[transition-state theory on r2SCAN+rVV10] vitreous MgSiO3, reaction Mg-O + H2 → Mg-H + H-O of one molecule with one Mg-O bond, a single bond of length 2.01 Å selected for low TS energy, target Mg bound to 4 O, departing O bound to 1 Si plus 3 Mg at 88°, 91° and 122° from the bond (remark: not checked against measurements; a learned potential made the glass; other bonds change too; may be several orders of magnitude too high; the search is unsure in glasses with a metal; rough, as the saddle's unstable mode wasn't resolved; includes a lasting rearrangement of the glass; a higher saddle may lie on the way; no tunnelling or back reaction): log10 of the rate per bond in s⁻¹ (in equilibrium with the gas at 1 bar, 25 °C) = -16.4
[transition-state theory on r2SCAN+rVV10] Si40O70 model of amorphous SiOₓ with x = 1.75, reaction Si-Si + NH3 → Si-NH2 + H-Si of one molecule with one Si-Si bond, selected typical bond: 2.31 Å, target Si coordination: 3 O and 1 Si, leaving Si coordination: 3 O and 1 Si, angles to the bond at the leaving atom: 104°, 112°, 113° (remark: not checked against measurements; the glass is a bond-switching model; other bonds change too; may be several orders of magnitude too high; no tunnelling or back reaction): log10 of the rate per bond in s⁻¹ (in equilibrium with the gas at 1 bar, 25 °C) = -50.7
[transition-state theory on r2SCAN+rVV10] vitreous TiSi2O6, reaction Si-O + H2O → Si-OH + H-O of one molecule with one Si-O bond, at one 1.66 Å bond of the attacked SiO4 unit, selected for low transition-state energy, the leaving O bridging 1 Si and 1 Ti at an angle of 142° (remark: not checked against measurements; a learned potential made the glass; other bonds change too; may be several orders of magnitude too high; the search is unsure in glasses with a metal; rough, as the saddle's unstable mode wasn't resolved; counted from a lower form of the glass; no tunnelling or back reaction): log10 of the rate per bond in s⁻¹ (in equilibrium with the gas at 1 bar, 25 °C) = 5.2
[transition-state theory on r2SCAN+rVV10] amorphous Hf2Si2O5N2, reaction Si-N + HCl → Si-Cl + H-N of one molecule with one Si-N bond, at one 1.7 Å bond picked for a low transition state, with the attacked Si bonded to 3 O and 1 N, and the leaving N to 2 Si and 2 Hf at angles of 88°, 121° and 142° to the bond (remark: not checked against measurements; a learned potential made the glass; may be several orders of magnitude too high; the search is unsure in glasses with a metal; the highest of 2 saddles; the attacked bond doesn't fully break; no tunnelling or back reaction): log10 of the rate per bond in s⁻¹ (in equilibrium with the gas at 1 bar, 25 °C) = -7.7
[transition-state theory on r2SCAN+rVV10] amorphous ZnSnO3, reaction Zn-O + H2 → Zn-H + H-O of one molecule with one Zn-O bond, at one 2.07 Å bond picked as typical, with the attacked Zn bonded to 4 O, and the leaving O to 3 Zn and 1 Sn at angles of 80°, 109° and 125° to the bond (remark: not checked against measurements; a learned potential made the glass; other bonds change too; the search is unsure in glasses with a metal; reducing the cations instead may be far more favourable; the energy may include a settling of the glass; a higher saddle may lie on the way; no tunnelling or back reaction): log10 of the rate per bond in s⁻¹ (in equilibrium with the gas at 1 bar, 400 °C) = -7.2, log10 of the rate per bond in s⁻¹ (in equilibrium with the gas at 1 bar, 900 °C) = -1.3
[transition-state theory on r2SCAN+rVV10] amorphous Si:H at 10 at.% H concentration (cell composition H12Si108), reaction Si-Si + H2S → Si-SH + H-Si of one molecule with one Si-Si bond, at a representative 2.29 Å bond whose attacked Si binds 1 H and 3 Si and whose leaving Si binds 4 Si at 103°, 113° and 123° to the bond (remark: not checked against measurements; a learned potential made the glass; some cells of the glass have a lower form; may be several orders of magnitude too high; the attacked bond doesn't fully break; no tunnelling or back reaction): log10 of the rate per bond in s⁻¹ (in equilibrium with the gas at 1 bar, 25 °C) = -23.7
[transition-state theory on r2SCAN+rVV10] vitreous GeSe2, reaction Se-Se + HBr → Se-Br + H-Se of one molecule with one Se-Se bond, typical homopolar bond of 2.35 Å, target Se with 1 Se and 1 Ge neighbours, departing Se with 1 Se and 1 Ge neighbours, making 91° with the bond (remark: not checked against measurements; a learned potential made the glass; includes a lasting rearrangement of the glass; no tunnelling or back reaction): log10 of the rate per bond in s⁻¹ (in equilibrium with the gas at 1 bar, 400 °C) = -2.6, log10 of the rate per bond in s⁻¹ (in equilibrium with the gas at 1 bar, 900 °C) = 1.0
[transition-state theory on r2SCAN+rVV10] amorphous GeO2, reaction Ge-O + CH3OH → Ge-OCH3 + H-O of one molecule with one Ge-O bond, at one 1.74 Å bond picked as typical, with the attacked Ge bonded to 4 O, and the leaving O to 2 Ge at an angle of 126° to the bond (remark: not checked against measurements; a learned potential made the glass; other bonds change too; may be several orders of magnitude too high; the highest of 2 saddles; no tunnelling or back reaction): log10 of the rate per bond in s⁻¹ (in equilibrium with the gas at 1 bar, 25 °C) = -9.6
[transition-state theory on r2SCAN+rVV10] amorphous HfSiO4, reaction Si-O + NH3 → Si-NH2 + H-O of one molecule with one Si-O bond, at one 1.62 Å bond picked as typical, with the attacked Si bonded to 4 O, and the leaving O to 2 Si at an angle of 133° to the bond (remark: not checked against measurements; a learned potential made the glass; other bonds change too; the search is unsure in glasses with a metal; a higher saddle may lie on the way; the search may have missed a lower form; no tunnelling or back reaction): log10 of the rate per bond in s⁻¹ (in equilibrium with the gas at 1 bar, 400 °C) = -1.0, log10 of the rate per bond in s⁻¹ (in equilibrium with the gas at 1 bar, 900 °C) = 1.6
[transition-state theory on r2SCAN+rVV10] vitreous WO3, reaction W-O + NH3 → W-NH2 + H-O of one molecule with one W-O bond, typical W–O site, d = 1.69 Å, attacked W coordinated by 6 O, leaving O coordinated by 1 W (remark: not checked against measurements; a learned potential made the glass; other bonds change too; its cells are open ones, with large voids; the search is unsure in glasses with a metal; the attacked bond doesn't fully break; no tunnelling or back reaction): log10 of the rate per bond in s⁻¹ (in equilibrium with the gas at 1 bar, 400 °C) = -2.8, log10 of the rate per bond in s⁻¹ (in equilibrium with the gas at 1 bar, 900 °C) = 1.6
[transition-state theory on r2SCAN+rVV10] amorphous Zn2SiO4, reaction Si-O + NH3 → Si-NH2 + H-O of one molecule with one Si-O bond, at one 1.61 Å bond picked as typical, with the attacked Si bonded to 4 O, and the leaving O to 1 Si and 2 Zn at angles of 108° and 143° to the bond (remark: not checked against measurements; a learned potential made the glass; other bonds change too; may be several orders of magnitude too high; the search is unsure in glasses with a metal; the attacked bond doesn't fully break; no tunnelling or back reaction): log10 of the rate per bond in s⁻¹ (in equilibrium with the gas at 1 bar, 25 °C) = -27.8